Formula & Symmetry & experiment & Theory & Remark & ΔH_f [eV per atom] \\
\hline
MgCuAl & P-62m & - & HSE06 hybrid DFT & - & -0.13 \\
NbPt2 & Fd-3m & - & SCAN & - & -0.50 \\
K2SeO4 & I4/mmm & K2SeO4 (Pnma): formation enthalpy -1112.5 kJ/mol (298.15 K, derived from Gibbs energy and entropy) & TM & - & -1.13 \\
Pd2Au3In3 & P-62m & - & AM05 & doubtful: it includes the strain energy of another functional's geometry & -0.33 \\
Pt7Cu & Fm-3m & - & LAK & doubtful: it includes the strain energy of another functional's geometry & -0.07 \\
Ga6AlP5As2 & R3m & - & HSE06 hybrid DFT & doubtful: it includes the strain energy of another functional's geometry & -0.52 \\
ZnLuGaSe2STe & P1 & - & optB88-vdW & - & -0.96 \\
Sc2Zr2Ag & I4/mmm & - & TM & doubtful: it includes the strain energy of another functional's geometry & -0.08 \\
CsNaGe2F6 & Pm & - & HSE06 hybrid DFT & - & -2.49 \\
HfIrAgSn & I-4m2 & - & r2SCAN meta-GGA & - & -0.37 \\
BaMg2As2O8 & R-3 & - & DFT-LDA & doubtful: it includes the strain energy of another functional's geometry & -2.48 \\
MgGa2 & C2/c & MgGa2 (phase not stated): formation enthalpy -27.72 kJ/mol (derived from measured fusion and liquid mixing enthalpies, fusion and mixing calorimetry) & r2SCAN meta-GGA & - & -0.05 \\
GeSi6C & P3m1 & - & HSE06 hybrid DFT & - & 0.32 \\
W2Ir3Zn & P4/mmm & - & r2SCAN meta-GGA & - & -0.32 \\
In2Ga2TeS5 & Cm & - & r2SCAN+rVV10 & - & -0.77 \\
Rb4HCl3 & Cmmm & - & vdW-DF3-opt1 & doubtful: it includes the strain energy of another functional's geometry & -1.67 \\